DFT results

Si–N bond scission by aqueous HF/H3PO4 in the SiN_x model cluster Si(NH2)(OH)2-N(SiH3)2, explicit solvation by 3 extra waters, 1 molar etchant in preassociated form, associative channel / ωB97M-V/SMD//B3LYP-D4 (remark: this method missed its lab check) / electronic energy of the reactant complex relative to the separated reactants: -84.7 kJ/mol / electronic energy of the first transition state relative to the separated reactants (Si-F forms and H transfer): -69.1 kJ/mol / electronic energy of the first intermediate relative to the separated reactants (adduct): -113.5 kJ/mol / electronic energy of the second transition state relative to the separated reactants (H transfer): -92.7 kJ/mol / electronic energy of the second intermediate relative to the separated reactants (adduct): -114.4 kJ/mol / electronic energy of the third transition state relative to the separated reactants (Si-N breaks): -94.0 kJ/mol
Ti-O bond-breaking reaction in wet etching of Ti silicate by aqueous H3PO4 (cluster model Ti(OSiH3)2(OH)-OSiH3), microsolvated by 3 extra waters, 1 mol/L etchant, metal binds the entering ligand first / ωB97M-V/SMD//B3LYP-D4 (remark: this method missed its lab check; includes the metal's uptake of water; the metal may hold too few waters; forms with a further bridge, which can be much lower, were left out) / electronic energy of the reactant complex relative to the separated reactants: -96.2 kJ/mol / electronic energy of the first transition state relative to the separated reactants (Ti-O forms): -46.6 kJ/mol / electronic energy of the first intermediate relative to the separated reactants (with the bond whole and a new group other than water on the metal): -116.7 kJ/mol / electronic energy of the second transition state relative to the separated reactants (H transfer): -83.1 kJ/mol / electronic energy of the second intermediate relative to the separated reactants (with the bond whole and a new group other than water on the metal): -92.7 kJ/mol / electronic energy of the product complex relative to the separated reactants: -90.8 kJ/mol
aqueous oxidation of the Si-H bond of SiH2(GeH3)-H (a SiGe cluster model) by peracetic acid with HF, +3 explicit H2O, [preassociated etchant] = 1 M, stepwise oxidation / ωB97M-V/SMD//B3LYP-D4 (remark: this method missed its lab check) / electronic energy of the reactant complex relative to the separated reactants: -21.1 kJ/mol / electronic energy of the intermediate relative to the separated reactants (adduct): 55.7 kJ/mol / electronic energy of the second transition state relative to the separated reactants (H-O forms, Si-H breaks and O-O breaks): 93.2 kJ/mol / electronic energy of the product complex relative to the separated reactants: -456.5 kJ/mol
aqueous-phase silicon–nitrogen bond hydrolysis assisted by NH3 in silicon nitride modeled as the Si(NH2)2(OH)-NH2 cluster, 3 extra explicit H2O, [etchant] = 1 M, direct route, no adduct / ωB97M-V/SMD//B3LYP-D4 (remark: this method missed its lab check) / electronic energy of the reactant complex relative to the separated reactants: -45.4 kJ/mol / electronic energy of the transition state relative to the separated reactants (Si-O forms, Si-N breaks and H transfer): -4.3 kJ/mol / electronic energy of the product complex relative to the separated reactants: -90.6 kJ/mol